DFT results

SevenNet-0 (machine-learned potential) predicts that rhombohedral NaSScSe in R3m has a min. optical phonon freq. at Γ (imag. as negative) of 112.6 1/cm.
PET-OMAD-S+D3(BJ) (machine-learned potential) gives Na2InAlSe4 in I-4 (remark: doubtful: it relaxed to a cell whose proportions differ from the given one's by over 8%) a min. optical phonon freq. at Γ (imag. as negative) of 67.40 1/cm.
PET-OMat-S (machine-learned potential) predicts that hexagonal C₂LiZr₃ in P6₃/mmc has a min. optical phonon freq. at Γ (imag. as negative) of 14.50 1/cm.
DFT-PBEsol predicts that W4Mo3 in R-3m has a min. optical phonon freq. at Γ (imag. as negative) of 136.7 1/cm.
DFT-PBEsol predicts that orthorhombic Ga₂O₂Sn₅Zr in Amm2 has a min. optical phonon freq. at Γ (imag. as negative) of -142.1 1/cm.
MACE-MPA-0 (machine-learned potential) gives Li4PbP2 in R-3m a min. optical phonon freq. at Γ (imag. as negative) of -49.82 1/cm.
MACE-MPA-0 (machine-learned potential) gives Ni2CoAl4 in P4/mmm a min. optical phonon freq. at Γ (imag. as negative) of 146.8 1/cm.
SevenNet-0 (machine-learned potential) gives Fe7Au9 in I4/mmm (remark: not the ground state) a min. optical phonon freq. at Γ (imag. as negative) of -99.59 1/cm.
DFT-PBEsol gives CaCuAs in P-6m2 a min. optical phonon freq. at Γ (imag. as negative) of 109.7 1/cm.
SevenNet-0 (machine-learned potential) predicts that rhombohedral Te₃Y₈ in R3̄m has a min. optical phonon freq. at Γ (imag. as negative) of 23.30 1/cm.
DFT-PBEsol predicts that triclinic Fe₄O₁₃Sb₅ in P1̄ (remark: not the ground state) has a min. optical phonon freq. at Γ (imag. as negative) of -28.25 1/cm.
PET-OMat-S (machine-learned potential) gives hexagonal FeNb₆Sb₂ in P6̄2m a min. optical phonon freq. at Γ (imag. as negative) of -55.00 1/cm.
rigid-ion Morse (force field) gives Zn6TiO8 in Fm-3m a min. optical phonon freq. at Γ (imag. as negative) of 94.16 1/cm.
DFT-PBEsol gives Cs2SiCl5Br in I4mm a min. optical phonon freq. at Γ (imag. as negative) of 48.39 1/cm.
EAM (force field) gives tetragonal AuFe₂Ni₄Pd in P4/mmm a min. optical phonon freq. at Γ (imag. as negative) of 96.11 1/cm.
DFT-PBEsol gives hexagonal Sb₂VZr₆ in P6̄2m a min. optical phonon freq. at Γ (imag. as negative) of 89.84 1/cm.